Simulation summary

* (101) face of α-cristobalite (SiO2) bearing 4.9 single silanols (≡Si–OH) per square nanometre, reaction O-SiH2(NHtBu)* + HCOOH → O-SiH2(O2CH)* + tBuNH2 (co-reactant's ligand exchange; following O-H* + SiH2(NHtBu)2 → O-SiH2(NHtBu)* + tBuNH2; the grafted Si is bonded to one O of the surface), 1.63 nm² supercell: RPBE//r2SCAN+rVV10 (remark: r2SCAN+rVV10 missed its lab check on barriers; a barrierless path may exist; a higher saddle may lie on the way; a lower path may exist; the by-product is still bonded; the saddle covers only a later part of the step; the saddle covers only part of the step) reverse barrier (from the adsorbed products) 0.00 eV
* 2H-tungsten disulfide (No. 194), (C_S + V_S) complex, 2H polytype, at the measured lattice, charge -1, Cs but nearly C3v symmetry, local vibrational mode: the highest of 3: hybrid DFT (HSE06) harmonic wavenumber 784 cm-1
* titanium carbide (TiC) (No. 225), vacancy-mediated Li diffusion, at a Ti lattice site with a paired Ti vacancy, rich limits bounded by the pure elements or by spontaneously forming vacancies, no competing compounds included: PBEsol on r2SCAN geometries (remark: the same calculation in r2SCAN missed its lab check; a lower path may be missing; diffusion in real samples may be far faster) activation energy of diffusion with equilibrium vacancies (Ti-rich) 8.39 eV, activation energy of diffusion with equilibrium vacancies (C-rich) 7.72 eV
* zinc-blende boron phosphide (No. 216), Br_P defect, chemical potentials referenced to the elemental phases: hybrid DFT (HSE06) (remark: not checked against measurements) formation energy with Fermi level in mid gap 5.55 eV, most stable charge with Fermi level in mid gap 1 e, formation energy with Fermi level at valence band top (charge +2) 3.63 eV, formation energy with Fermi level at valence band top (charge +1) 4.57 eV, formation energy with Fermi level at valence band top (charge 0) 6.03 eV
* the gas-phase dissociation YCl2(OSiMe3) → YCl2 + OSiMe3: ωB97M-V//ωB97X-D3(BJ) (remark: not checked against measurements) bond dissociation energy at 0 K 5.84 eV
* tetragonal P42/nmc ZrO2 co-doped with Y on 6.25% of cation sites and H on 3.12% of anion sites, fully relaxed, single Zr30Y2O62H2 SQS: DFT (r2SCAN) (remark: the same calculation in r2SCAN+rVV10 missed its lab check) mean static permittivity (at fixed strain) 51.9, lowest principal static permittivity (at fixed strain) 19.2, middle principal static permittivity (at fixed strain) 65.7, highest principal static permittivity (at fixed strain) 70.8
* freestanding ZrO2 membrane with (001) faces and 6 cation layers, derived from the polar oIII polymorph (Pca2_1), bulk P ∥ c, 1×2 cell, 2 × [OH⁻(ads) on the +P face, H⁺(ads) on the −P face] + 2 La_Zr + 1 V_O per 53 Å² cell, central layers doped: LDA on r2SCAN+rVV10 geometries (remark: not checked against measurements; the doped film is only metastable; includes a rearrangement of a face; sensitive to the arrangement of H; its sign can depend on which middle layer the dopants took) change on doping in the vacuum-level step (polarization's positive face minus polarization's negative face) -1.39 eV
* substitutional B on the C site with added H near the SiO2/4H-SiC{0001} interface, distance from interface 1 1.3 Å, within 4H-SiC, (0001) Si-face in contact with SiO2: DFT (r2SCAN) (remark: one site in one model; its depth differs with its charge; not checked against measurements) binding energy (positive if bound) relative to a free H atom (charge 0 before and after) 3.08 eV, binding energy (positive if bound) relative to a free H atom (Fermi level at the VBM of 4H-SiC) 3.08 eV, binding energy (positive if bound) relative to a free H atom (Fermi level at mid-gap of 4H-SiC) 2.20 eV, binding energy (positive if bound) relative to a free H atom (Fermi level at the CBM of 4H-SiC) 0.90 eV
* AlN(0001), with NH2 on three in four of the top Al atoms and NH3 on the rest, after adsorbing 6.0 HCl per nm², removal of one surface atom as AlCl3(g), 1.00 nm² cell: rev-vdW-DF2//r2SCAN+rVV10 (remark: not checked against measurements; an upper bound; the polar slab has an unscreened field) removal energy (at the easiest site found, with any ligands taken from the surface) 6.60 eV
* dimolybdenum carbide (Mo2C) (No. 60), vacancy-mediated Ge diffusion, on the Mo site, paired with a V_Mo, axes a < c < b: DFT (r2SCAN) (remark: not checked against measurements) solute-vacancy binding energy (positive if they attract) 1.25 eV
* molybdenum disilicide (MoSi2) (No. 139), vacancy-mediated Re diffusion, occupying the Mo lattice site, associated with a missing Mo atom: DFT (r2SCAN) (remark: not checked against measurements; a structure wasn't relaxed in its final electronic state; an upper bound; activation energies built on it missed their lab check) migration barrier (within the (001) plane) 6.52 eV, upper bound on the migration barrier (in all three dimensions) 9.16 eV, top of the highest hop in which the guest moves (above the lowest guest-vacancy pair) 6.52 eV
* gaseous WCl3, name: tungsten trichloride: G0W0@ωB97X-D3(BJ)//ωB97X-D3(BJ) (remark: not checked against measurements) binding energy of occupied level 7 (counted from the highest, with levels of like energy grouped) 13.9 eV, binding energy of occupied level 8 (counted from the highest, with levels of like energy grouped) 14.5 eV, binding energy of occupied level 9 (counted from the highest, with levels of like energy grouped) 25.1 eV, binding energy of occupied level 10 (counted from the highest, with levels of like energy grouped) 25.4 eV
* interstitial H near the interface of GeO2 on Ge(110), 1.8 Å into the amorphous GeO2 from interface 2, bonded to 1 O at charge +1, bonded to 1 O at charge -1: hybrid DFT (HSE06) (remark: one site in one model; one charge is only metastable; the H stays a proton, with its electrons on the stack's own atoms; its depth differs with its charge; this method missed its lab check; includes rebonding) mass-weighted displacement ΔQ between the charge states (+1/-1) 12.8 amu^½ Å
* EtCpH/Ir(100), EtCpH: 1-ethylcyclopentadiene: optB88-vdW//rev-vdW-DF2 (remark: the same calculation in rev-vdW-DF2 missed its lab check on binding energies) harmonic free energy of adsorption at 10 Pa (200 °C) -1.56 eV, harmonic free energy of adsorption at 10 Pa (300 °C) -1.25 eV, harmonic free energy of adsorption at 10 Pa (400 °C) -0.95 eV
* free-standing (001)-cut membrane of rutile-structured TiO2 (P42/mnm) comprising 10 cationic layers, 2×2 surface supercell (84 Å²), each surface carrying 3 additional O as peroxo species: r2SCAN+rVV10 (remark: not checked against measurements) mean cation Bader charge in cation layer 1 (counted from the surface, mean of both faces) 2.23 e, mean cation Bader charge in cation layer 2 (counted from the surface, mean of both faces) 2.32 e, mean cation Bader charge in cation layer 3 (counted from the surface, mean of both faces) 2.34 e, mean cation Bader charge in cation layer 4 (counted from the surface, mean of both faces) 2.35 e, mean cation Bader charge in cation layer 5 (counted from the surface, mean of both faces) 2.35 e
* 4H-silicon carbide, (F_C + V_C) complex, C(k) and C(k) sites, total magnetization 1 μ_B (q = +2) and 0 μ_B (q = +1), metastable structure at q = +1: HISS (remark: such values missed their lab check) vertical emission energy if radiative (electron capture at charge +2) 1.42 eV, vertical photoionization energy (electron release from charge +1) 2.56 eV, vertical emission energy if radiative (hole capture at charge +1) 1.12 eV, vertical photoionization energy (hole release from charge +2) 2.26 eV
* hexagonal La2O3 (P-3m1), Cr on La's site, net spin 2 μB at charge +1 and 3 μB at charge 0: DD-r2SCAN + one-dimensional multiphonon theory with HSE06 coupling (remark: from an extrapolated curve; other routes probably dominate; such values missed their lab check badly, and real capture can be far faster) direct multiphonon capture cross-section at 300 K (electron capture at charge +1) 5.2e-17 cm²
* six-coordinate site of α-AlF3(01-12), ligand transfer F* + HI → I* + HF, which hands I to a top Al atom (originally bonded to 6 F), 1.92 nm² surface cell: ωB97M-V//r2SCAN+rVV10 (remark: r2SCAN+rVV10 missed its lab check on barriers; a higher saddle may lie on the way; the barrier may be largely the molecule's release from another site) activation barrier (from the adsorbed state) 1.07 eV, transition-state energy (relative to the separated reactants) 0.27 eV, reverse barrier (from the adsorbed products) 1.29 eV, overall barrier (largest rise from any state to a later one, desorption included) 1.47 eV
* Co atom inserted into amorphous Zr2Al2O7, q = +3, midgap Fermi level, mean over the most stable site in each supercell: PBEsol on r2SCAN geometries (remark: not checked against measurements; a learned potential made the glass) solution energy (against bulk Co) 2.47 eV, solution energy (against a free Co atom) -3.35 eV
* baddeleyite-type hafnium oxide, (Ca_Hf + Ti_Hf) complex, charge -1, spin 1/2, about C1 symmetry, nucleus: O with 1 Ti at 1.87 Å, 1 Hf at 2.12 Å and 1 Ca at 2.53 Å, 2.16 Å from the atom with the most spin: r2SCAN on HSE06 geometries (remark: this charge is never the stable one) quadrupole coupling eQVzz/h of ¹⁷O -5.78 MHz, net spin on the atom (in its Voronoi cell) 0.388 electrons
* adsorbate-free Rh (111) facet, O atom (in C3NiO3; bonded to C; O-C 1.17 Å; one of 2 alike) of the adsorbed product of the step Ni(CO)4 → Ni(CO)3* + CO*, surface coverage 1.01 nm⁻²: r2SCAN on r2SCAN+rVV10 geometries (remark: the product may have lower forms) Bader charge of O (ground state) -1.12 e, Bader charge of O (with the core hole, counting its charge) -0.73 e, adsorbate's gain of Bader electrons with the core hole (which overstates the charge transfer) 0.89
* molybdenum (Mo) (No. 229), manganese atoms randomly occupying molybdenum lattice sites, 12.0 defects per 100 lattice sites, initialized ferromagnetically, no phonons, orientationally averaged: LDA + Kubo-Greenwood on PBEsol geometries (remark: functionals differ widely on it; from only two cells) residual resistivity of one spin channel alone (spin parallel to the starting moments) 65 μΩ cm, residual resistivity of one spin channel alone (spin antiparallel to the starting moments) 5.3 μΩ cm
* monoclinic zirconia (No. 14), (Ge_Zr + N_O) complex, charge 0, spin 1/2, on the O site with 3 Zr at a mean 2.09 Å, about C1 symmetry, nucleus: O with 1 Ge at 2.00 Å and 3 Zr at 2.18 to 2.34 Å, 2.9 Å from the atom with the most spin: hybrid DFT (HSE06) (remark: this charge is never the stable one) principal ¹⁷O hyperfine value (smallest in size) -0.28 MHz, principal ¹⁷O hyperfine value (middle in size) -0.78 MHz, principal ¹⁷O hyperfine value (largest in size) -8.74 MHz, core-polarization part of the isotropic ¹⁷O hyperfine coupling 1.82 MHz
* the reaction CH2N* → CH2* + N* on Ni/Si-terminated NiSi(010) (axes b < a < c): harmonic transition-state theory on RPBE//rev-vdW-DF2 log10 of the forward rate constant in s⁻¹ (200 °C) 0.1, log10 of the forward rate constant in s⁻¹ (300 °C) 2.5, log10 of the forward rate constant in s⁻¹ (400 °C) 4.2, log10 of the backward rate constant in s⁻¹ (300 °C, per site at unit coverages) -5.6